Formula	Symmetry	System	Functional	Remark	Result
wurtzite ZnTe	-	Bi substitutional on Te (Bi_Te), 1 in 18	r2SCAN	doubtful	net spin magnetization integrated over the cell 0.500 Bohr magnetons; maximum site-projected spin moment 0.065 Bohr magnetons
Ga2Al3As3Sb2	P1, triclinic	neutral Al-on-Sb antisite (Al_Sb) (next to 4 Ga), 30-atom cell	PBEsol	doubtful	net spin magnetization integrated over the cell 0.223 Bohr magnetons; maximum site-projected spin moment 0.024 Bohr magnetons
ScGaAl2N4	Pm, monoclinic	Zn substitutional on Ga (Zn_Ga), 1 in 4	PBEsol	doubtful: the cell isn't fully relaxed	net spin magnetization integrated over the cell 1 Bohr magnetons; maximum site-projected spin moment 0.154 Bohr magnetons
ScBiAl2O6	R3, rhombohedral	neutral Bi vacancy (V_Bi), 40-atom cell	LDA	doubtful	net spin magnetization integrated over the cell 0.000 Bohr magnetons; maximum site-projected spin moment 0.000 Bohr magnetons
CsNiCl3	P6_3/mmc, hexagonal	Cu substitutional on Ni (Cu_Ni), 25% Cu	AM05	-	net spin magnetization integrated over the cell 7 Bohr magnetons; maximum site-projected spin moment 1.429 Bohr magnetons
KLiMnO2	C2/m, monoclinic	Fe substitutional on Mn (Fe_Mn), 1 in 6	LAK	-	net spin magnetization integrated over the cell 29 Bohr magnetons; maximum site-projected spin moment 4.332 Bohr magnetons
CdMg3SeTe3	Pmm2, orthorhombic	Ga substitutional on Mg (Ga_Mg) (next to 1 Se and 3 Te), 1 in 12	WC	doubtful	net spin magnetization integrated over the cell 0.500 Bohr magnetons; maximum site-projected spin moment 0.127 Bohr magnetons
Li12WMoN8	P-4m2, tetragonal	neutral Li vacancy (V_Li) (site 1 of 4), 44-atom cell	WC	-	net spin magnetization integrated over the cell 0.916 Bohr magnetons; maximum site-projected spin moment 0.148 Bohr magnetons
AuBr	Fddd	S substituting for Br, under +2% of biaxial strain in the (110) plane, 1 in 16	r2SCAN	-	net spin magnetization integrated over the cell 1 Bohr magnetons; maximum site-projected spin moment 0.398 Bohr magnetons
BiSbTe3	-	neutral Te-on-Bi antisite in a sheet, 35-atom cell	PBE	doubtful	net spin magnetization integrated over the cell 0.493 Bohr magnetons; maximum site-projected spin moment 0.069 Bohr magnetons
Mg2Zn3Te5	Cm, monoclinic	Bi substitutional on Zn (Bi_Zn) (site 3 of 3), 1 in 9	HSE06	-	net spin magnetization integrated over the cell 1 Bohr magnetons; maximum site-projected spin moment 0.227 Bohr magnetons
Ba4Nb2O9	P6_3/m, hexagonal	Zr substitutional on Nb (Zr_Nb), 1 in 4	PBEsol	-	net spin magnetization integrated over the cell 1 Bohr magnetons; maximum site-projected spin moment 0.136 Bohr magnetons
RuAl2	I4/mmm, tetragonal	Au substitutional on Ru (Au_Ru), 1 in 9	PBEsol	doubtful: the moment doesn't fit the electron count, so bands are partly filled on this k-mesh	net spin magnetization integrated over the cell 0.561 Bohr magnetons; maximum site-projected spin moment 0.093 Bohr magnetons
Cs3RbBr2I2	R-3m	neutral I vacancy, 32-atom cell	LDA	doubtful: the moment doesn't fit the electron count, so bands are partly filled on this k-mesh	net spin magnetization integrated over the cell 0.552 Bohr magnetons; maximum site-projected spin moment 0.067 Bohr magnetons
InScN2	Cm, monoclinic	Ge substitutional on N (Ge_N) (site 2 of 6), 1 in 18	RPBE	doubtful: the moment doesn't fit the electron count, so bands are partly filled on this k-mesh	net spin magnetization integrated over the cell 0.839 Bohr magnetons; maximum site-projected spin moment 0.304 Bohr magnetons
zinc-blende ZrC	F-43m, cubic	neutral Zr vacancy (V_Zr), 32-atom cell	PBE	doubtful: the moment doesn't fit the electron count, so bands are partly filled on this k-mesh	net spin magnetization integrated over the cell 2.109 Bohr magnetons; maximum site-projected spin moment 0.152 Bohr magnetons
BaSrTiO4	I4mm, tetragonal	neutral Ba vacancy (V_Ba), 35-atom cell	r2SCAN	-	net spin magnetization integrated over the cell 2 Bohr magnetons; maximum site-projected spin moment 0.160 Bohr magnetons
InGa2P2As	Cm, monoclinic	neutral As vacancy (V_As), 36-atom cell	r2SCAN	doubtful: the moment doesn't fit the electron count, so bands are partly filled on this k-mesh	net spin magnetization integrated over the cell 0.664 Bohr magnetons; maximum site-projected spin moment 0.089 Bohr magnetons
Mg3Zn5O8	Pm, monoclinic	N substitutional on O (N_O) (site 2 of 8), 1 in 16	PBE+D3(BJ)	-	net spin magnetization integrated over the cell 1 Bohr magnetons; maximum site-projected spin moment 0.465 Bohr magnetons
perovskite LaRhO3	-	Sr substitutional on La (Sr_La), 25% Sr	optB88-vdW	doubtful	net spin magnetization integrated over the cell 0.000 Bohr magnetons; maximum site-projected spin moment 0.000 Bohr magnetons
CdZnGa4O8	F-43m, cubic	neutral Zn-on-Ga antisite (Zn_Ga), 28-atom cell	PBEsol	-	net spin magnetization integrated over the cell 0.999 Bohr magnetons; maximum site-projected spin moment 0.127 Bohr magnetons
Al2CTe	R3m, rhombohedral	neutral Al vacancy (V_Al) (4-fold site), 28-atom cell	LDA	doubtful: the moment doesn't fit the electron count, so bands are partly filled on this k-mesh	net spin magnetization integrated over the cell 1.204 Bohr magnetons; maximum site-projected spin moment 0.726 Bohr magnetons
ScAl3N4	P3m1, trigonal	Pb substitutional on Al (Pb_Al) (site 1 of 3), 1 in 12	PBE	doubtful	net spin magnetization integrated over the cell 0.125 Bohr magnetons; maximum site-projected spin moment 0.021 Bohr magnetons
Hf2CoAuSn2	R3m, rhombohedral	Pt substitutional on Co (Pt_Co), 1 in 4	PBE	doubtful	net spin magnetization integrated over the cell 0.005 Bohr magnetons; maximum site-projected spin moment 0.001 Bohr magnetons
Mg4ZnO5	R-3m, rhombohedral	H substitutional on O (H_O) (site 3 of 3), 1 in 20	PBEsol	doubtful	net spin magnetization integrated over the cell 0.245 Bohr magnetons; maximum site-projected spin moment 0.015 Bohr magnetons
C15 TaCo2	-	Nb substitutional on Ta (Nb_Ta), 1 in 8	rSCAN	doubtful	net spin magnetization integrated over the cell 24.61 Bohr magnetons
Li2BrCl	Imma, orthorhombic	Se substitutional on Br (Se_Br) (site 1 of 2), 1 in 8	PBEsol	-	net spin magnetization integrated over the cell 1 Bohr magnetons; maximum site-projected spin moment 0.317 Bohr magnetons
rhombohedral Al4C3	R-3m, rhombohedral	neutral Al vacancy (V_Al) (site 1 of 2), 28-atom cell	PBE+D3	-	net spin magnetization integrated over the cell 0.984 Bohr magnetons; maximum site-projected spin moment 0.273 Bohr magnetons
Li2PNO2	Cmc2_1, orthorhombic	Sn substitutional on P (Sn_P), 1 in 6	PBEsol	-	net spin magnetization integrated over the cell 1 Bohr magnetons; maximum site-projected spin moment 0.186 Bohr magnetons
Al2SeS	-	Sb substitutional on Se (Sb_Se) in a sheet, 1 in 9	HSE06	doubtful	net spin magnetization integrated over the cell 1 Bohr magnetons
RuHf2NbO8	Cmm2, orthorhombic	In substitutional on Hf (In_Hf) (site 2 of 2), 1 in 4	PBE	-	net spin magnetization integrated over the cell 3 Bohr magnetons; maximum site-projected spin moment 1.168 Bohr magnetons
Ag2InGaTe4	I-4, tetragonal	Ti substitutional on Ga (Ti_Ga), 1 in 5	r²SCAN+D3(BJ)	-	net spin magnetization integrated over the cell 1 Bohr magnetons; maximum site-projected spin moment 0.868 Bohr magnetons